At the PBEsol level, Ni8B3C [P422, tetragonal] (remark: doubtful: the cell and its end members may not have kept one structure) shows an excess enthalpy over a mechanical mixture of I4/mcm Ni2B and I4/mcm Ni2C of -2.410 meV per atom.